First-principles data

bare β-Ga2O3(010), reaction Ga* + 3 HCl(g) + CH3CN(g) → Ga vacancy holding 3 H + GaCl3(CH3CN)(g) at a top Ga atom (originally bonded to 3 O), 1.37 nm² cell
functional: r2SCAN+rVV10
remark: not checked against measurements; the surface is metastable, as it has a lower form
ΔE$_{rxn}$ per atom removed (overall reaction): -4.91 eV